Calculated properties

rev-vdW-DF2 gives HN(CH3)2 adsorbed on Mo(321) (remark: this method missed its lab check) an adsorption energy E_ads (negative = bound) of -1.43 eV and an E_form (ref. CH4(g), NH3(g), H2(g)) of 0.46 eV.
r²SCAN+rVV10 gives BEt3 adsorbed on α-cristobalite SiO2(101) with 4.9 single silanols per nm² (non-dissociative adsorption, θ = 0.61 nm⁻²) (remark: this method missed its lab check) an adsorption energy (negative if bound) of -0.55 eV.
RPBE-D3//r²SCAN+rVV10 gives HfCp(NMe2)3 adsorbed on hydroxylated wurtzite ZnO(10-10), with 3.0 terminal OH, 3.0 bridging OH and 3.0 H2O per nm² (non-dissociative adsorption, θ = 0.75 nm⁻²) (remark: not checked against measurements; at best metastable, as a reacted form is lower in r2SCAN+rVV10) an adsorption energy (negative if bound) of -0.95 eV.
RPBE//rev-vdW-DF2 predicts that TaCp(CO)4 adsorbed on Al-terminated Al3Ta(110) precovered with 17.2 Al per nm² (surface cell area 1.86 nm²) (remark: the same calculation in rev-vdW-DF2 missed its lab check on clean surfaces) has an adsorption energy E_ads (negative = bound) of 1.33 eV and a ΔE_ads relative to the clean surface (positive = weaker adsorption) of 0.21 eV.
ωB97M-V//r²SCAN+rVV10 predicts that NO adsorbed on amorphous Al2O3 (F: 7.2 nm⁻²) (non-dissociative adsorption, θ = 0.90 nm⁻²) (remark: not checked against measurements; one small patch, and a learned potential made the glass; the surface is metastable, as it has a lower form) has an adsorption energy (negative if bound) of -0.48 eV.
RPBE-D3//r²SCAN+rVV10 gives TiCl4 on anatase TiO2(101) after fluorination to 5.2 terminal and 5.2 bridging F per nm² (non-dissociative adsorption, θ = 0.86 nm⁻²) (remark: not checked against measurements) an adsorption energy (negative if bound) of -0.39 eV.
rev-vdW-DF2//r²SCAN+rVV10 predicts that octafluorocyclobutane adsorbed on Si(100)-(2×1), with one H on each dimer atom (coverage 0.85 per nm², intact) (remark: not checked against measurements) has an adsorption energy (negative if bound) of -0.24 eV.
RPBE//rev-vdW-DF2 predicts that Ru(EtCp)(dmpd) adsorbed on Ru(0001) precovered with 5.0 O per nm² (1.59 nm² cell, dmpd: 2,4-dimethylpentadienyl) (remark: the same calculation in rev-vdW-DF2 missed its lab check on clean surfaces) has an adsorption energy E_ads (negative = bound) of 0.39 eV and a ΔE_ads relative to the clean surface (positive = weaker adsorption) of -0.24 eV.
HSE06-D3//r²SCAN+rVV10 gives Si(OEt)4 adsorbed on hydroxylated monoclinic ZrO2(-111), with 4.5 bridging OH per nm² (non-dissociative adsorption, θ = 0.75 nm⁻²) (remark: not checked against measurements; a bond of the surface opens) an adsorption energy (negative if bound) of -2.70 eV.
RPBE-D3//r²SCAN+rVV10 gives SiH3(NMe2) adsorbed on bare amorphous InGaZnO4 (non-dissociative adsorption, θ = 0.86 nm⁻²) (remark: not checked against measurements; one small patch, and a learned potential made the glass; at best metastable, as a reacted form is lower in r2SCAN+rVV10) an adsorption energy (negative if bound) of -1.78 eV.
RPBE-D3//r²SCAN+rVV10 gives PH3 adsorbed on Ge(100)-(2×1), with one H on each dimer atom (coverage 0.78 per nm², intact) (remark: not checked against measurements) an adsorption energy (negative if bound) of -0.20 eV.
HSE06-D3//r²SCAN+rVV10 predicts that AlMe3 adsorbed on hydroxylated hexagonal La2O3(0001), with 10.0 OH per nm² (non-dissociative adsorption, θ = 0.83 nm⁻²) (remark: not checked against measurements; one of several forms of this termination; counts from the monomer, though the vapour can be largely dimers; the surface is metastable, as it has a lower form; a bond of the surface opens) has an adsorption energy (negative if bound) of -2.41 eV.
RPA@PBEsol//r²SCAN+rVV10 gives Hf(NMe2)4 adsorbed on bare TiN(100) (non-dissociative adsorption, θ = 0.86 nm⁻²) (remark: not checked against measurements) an adsorption energy (negative if bound) of -2.56 eV.
rev-vdW-DF2 gives Al(C2H5)Br2* on γ-TiAl(110) with Al termination (remark: this method missed its lab check) an adsorption energy E_ads (negative = bound) of -1.87 eV and a formation energy referenced to solid Al and gas-phase HBr, CH4 and H2 of -2.61 eV.
RPBE-D3//r²SCAN+rVV10 predicts that imidazole adsorbed on hydroxylated monoclinic HfO2(-111), with 2.3 terminal OH and 2.3 bridging OH per nm² (non-dissociative adsorption, θ = 0.76 nm⁻²) (remark: not checked against measurements) has an adsorption energy (negative if bound) of -1.36 eV.
HSE06-D3//r²SCAN+rVV10 gives SiMe3Cl adsorbed on 4H-SiC(0001), with one OH on each top Si atom (non-dissociative adsorption, θ = 1.02 nm⁻²) (remark: not checked against measurements; an idealized termination) an adsorption energy (negative if bound) of -0.44 eV.
RPBE//rev-vdW-DF2 predicts that C2H2 adsorbed on Co(0001) (remark: the same calculation in rev-vdW-DF2 missed its lab check) has an adsorption energy E_ads (negative = bound) of -2.08 eV and a formation energy referenced to gas-phase CH4 and H2 of 2.46 eV.
rev-vdW-DF2 gives HNEt2 adsorbed on bare RuAl(110) (non-dissociative adsorption, θ = 1.00 nm⁻²) (remark: the same calculation in r2SCAN+rVV10 missed its lab check) an adsorption energy (negative if bound) of -1.32 eV.
ωB97M-V//r²SCAN+rVV10 gives acetone adsorbed on Si0.5Ge0.5(100)-(2×1), with one H on each dimer atom (non-dissociative adsorption, θ = 0.82 nm⁻²) (remark: not checked against measurements; one random arrangement of the alloy; at best metastable, as a reacted form is lower in r2SCAN+rVV10) an adsorption energy (negative if bound) of -0.45 eV.
rev-vdW-DF2 gives Co/Si-terminated CoSi(100) with adsorbed Si2Cl6 (remark: this method missed its lab check; some starts fell apart, so it may be short-lived) an adsorption energy E_ads (negative = bound) of -1.74 eV and an E_form (ref. HCl(g), SiH4(g), H2(g)) of -6.49 eV.
RPBE-D3//r²SCAN+rVV10 predicts that hydroxylated bixbyite Y2O3(111) (3.1 bridging OH per nm²) with adsorbed Cl2 (non-dissociative adsorption, θ = 0.52 nm⁻²) (remark: not checked against measurements; partly dissociated, with a bond stretched by over 18%) has an adsorption energy (negative if bound) of -1.02 eV.
RPBE//rev-vdW-DF2 gives Ti(N(CH3)2)2Cl2 adsorbed on Si-terminated C54-TiSi2(111) (remark: the same calculation in rev-vdW-DF2 missed its lab check) an adsorption energy E_ads (negative = bound) of 0.17 eV and a formation energy w.r.t. Ti(s) + CH4(g) + NH3(g) + HCl(g) + H2(g) of 1.21 eV.
HSE06-D3//r²SCAN+rVV10 gives AlMe2(OiPr) adsorbed on a free monolayer of MoS2, with one top S in 16 missing (coverage 0.72 per nm², intact) (remark: not checked against measurements; counts from the monomer, though the vapour can be largely dimers) an adsorption energy (negative if bound) of -1.04 eV.
rev-vdW-DF2 predicts that the Mo2N(001) slab (β phase, Mo/N termination) with MoOBr4 adsorbed (remark: this method missed its lab check) has an adsorption energy E_ads (negative = bound) of -6.46 eV and a formation energy referenced to solid Mo and gas-phase HBr, H2O and H2 of -7.50 eV.
vdW-DF2 gives C2H4 on a distorted clean cubic TaN(100) surface (non-dissociative adsorption, θ = 0.65 nm⁻²) (remark: the same calculation in r2SCAN+rVV10 missed its lab check; the thin slab distorts; the surface is metastable, as it has a lower form) an adsorption energy (negative if bound) of -1.08 eV.
rev-vdW-DF2 predicts that the HN(CH3)2 adsorbate on W(110) (remark: this method missed its lab check) has an adsorption energy E_ads (negative = bound) of -1.40 eV and an E_form (ref. CH4(g), NH3(g), H2(g)) of 0.49 eV.
r²SCAN+rVV10 predicts that iPrCpH adsorbed on bare Cu(111) (non-dissociative adsorption, θ = 1.14 nm⁻²) (remark: this method missed its lab check) has an adsorption energy (negative if bound) of -1.14 eV.
rev-vdW-DF2 predicts that MoOCl4 adsorbed on the clean RuO2(110) surface (non-dissociative adsorption, θ = 0.85 nm⁻²) (remark: the same calculation in r2SCAN+rVV10 missed its lab check; at best metastable, as a reacted form is lower in r2SCAN+rVV10) has an adsorption energy (negative if bound) of -2.22 eV.
rev-vdW-DF2 predicts that WI4 adsorbate on the silicon-terminated (112) face of tetragonal-phase WSi2 (remark: this method missed its lab check; the surface itself rearranges; some starts fell apart, so it may be short-lived) has an adsorption energy E_ads (negative = bound) of -3.86 eV and an energy of formation from W(s), HI(g) and H2(g) of -4.02 eV.
RPBE-D3//r²SCAN+rVV10 predicts that Me3Ga on the clean (10-10) face of AlN (non-dissociative adsorption, θ = 1.08 nm⁻²) (remark: not checked against measurements; partly dissociated, with a bond stretched by over 18%; at best metastable, as a reacted form is lower in r2SCAN+rVV10) has an adsorption energy (negative if bound) of -1.78 eV.